First-principles data

| compound | symmetry | case | method | energy relative to the unstrained structure [meV per atom] | ⟨σ∥⟩ (tension positive) [GPa] |
|---|---|---|---|---|---|
| Sr₃Zn₂Sn₂ | Immm | ε_biax = -3% in the (001) plane | SevenNet-0 (machine-learned potential) | 8.217 | -1.407 |